Calculated properties

At the r²SCAN+rVV10 level, Co2Nb2BaAs4 (Imma) shows a density of 6.67 g/cm³, an energy above competing phases of 102 meV/atom, a cohesive energy of 4.84 eV/atom and a states at Fermi level of 0.51 per eV per atom.
At the r²SCAN+rVV10 level, MgAg2La2Se5 (C2/m) shows a density of 6.24 g/cm³ and a cohesive energy of 4.52 eV/atom.
Measurements on Si3N4 (amorphous) find a density of 3.1 g/cm³. Measurements on Si3N4 (hexagonal) find a cohesive energy of 5.93 eV per atom (atomization energy from thermochemical data at 298 K). According to r²SCAN, willemite-II Si3N4 has a density of 3.48 g/cm³, an energy above competing phases of 100 meV/atom and a cohesive energy of 5.92 eV/atom.
According to r²SCAN, ThCuNTe (P4/nmm) has a density of 8.93 g/cm³ and a cohesive energy of 5.54 eV/atom.
According to r²SCAN, Hg2CaO3 (C2) has a density of 8.03 g/cm³, an energy above competing phases of 6 meV/atom and a cohesive energy of 3.33 eV/atom.
In the lab, Fe2MnO4 (spinel, Fd-3m) shows a density of 4.87 g/cm³ (X-ray density). According to r²SCAN+U, inverse spinel Fe2MnO4 (P4_122) has a density of 4.99 g/cm³ and an energy above competing phases of 22 meV/atom.
At the HSE level, Sr3LaMo3O12 (P-1) shows a density of 5.99 g/cm³ and an energy above competing phases of 58 meV/atom.
At the r²SCAN+U level, Ni2CdO4 (I4_1/amd) shows a density of 6.35 g/cm³ and an energy above competing phases of 29 meV/atom.